{"formula": "Ba2HFCl2", "sg": "P-4m2", "xc": "PET-MAD-S 1.6 (machine-learned potential)", "ΔE_mix vs. P4/nmm BaFCl and P4/nmm BaHCl [meV per atom]": -3.195}